Simulation summary

Formula	Symmetry	Case	Theory	Remark	Result
tetragonal SnGa2BeP4	I-4	-	r2SCAN+rVV10	-	volume 19.9 Å³/atom
MgPdTe	F-43m	-	r2SCAN+rVV10	-	shear modulus 25 GPa; Young's modulus 68 GPa
tetragonal ReTaC	P4/nmm	-	r2SCAN	-	magnetic moment 0.00 μB/atom
rhombohedral Cs3BSe3	R-3c	-	r2SCAN	-	volume 41.8 Å³/atom
tetragonal CoLaN2	I-42d	-	r2SCAN	-	magnetic moment 0.00 μB/atom
orthorhombic Rh2GeAs	Pmn21	-	r2SCAN	-	shear modulus 84 GPa; Young's modulus 219 GPa
orthorhombic ZrInCuS3	Cmcm	(010) slab	r2SCAN+rVV10	-	surface energy 0.33 J/m2
hexagonal Ag3NaGe2O6	P6322	-	r2SCAN	-	formation energy -1.27 eV/atom
tetragonal Cs2I	P42/mnm	-	r2SCAN	-	magnetic moment 0.20 μB/atom
NdAlO3	R-3c	start: r²SCAN	G₀W₀@r2SCAN	4f levels left out	least direct gap by G0W0 from r2SCAN 6.74 eV; excess of the least direct gap over the band gap by G0W0 from r2SCAN 0.09 eV
triclinic Nb4Sn3PbO12F4	P1	-	r2SCAN+rVV10	-	volume 13.9 Å³/atom
Cd2CoMnSi2O10	P-1	-	r2SCAN	-	largest atomic moment 2.41 μB; magnetisation 0.00 T; lead of parallel spins over the best other order -52 meV per magnetic atom